Crystal  Case  Method  Remark  Result
Cl atom elimination from TaH2Cl upon gas-phase electron capture to leave the TaH2⁻ anion  -  r²SCAN-D4//ωB97X-D3(BJ)  not checked against measurements; a ground state's spin is unsure  thermodynamic threshold (T = 0 K) 4.50 eV
neutral aqueous hydrolysis of the Si–O linkage in a Si(NH2)2(OH)-OSiH3 cluster representing silicon oxynitride  +3 explicit H2O, pure H2O, associative  LC-ωPBE-D3(BJ)/SMD//B3LYP-D4  this method missed its lab check; probably overstates the barrier, as another protonated group would leave first  activation free energy at 25 °C (largest rise from the reactants or any earlier minimum, on or off the pathway) 72.0 kJ/mol; base-10 logarithm of the per-bond Eyring rate (s⁻¹) in neat water at 25 °C 0.2